Sr2Ir4Sn3Bi [P-4m2]
functional: r2SCAN
enthalpy of formation: -0.44 eV atom⁻¹

HfZr6Ti2 [P6/mmm]
functional: r2SCAN
enthalpy of formation: 0.04 eV atom⁻¹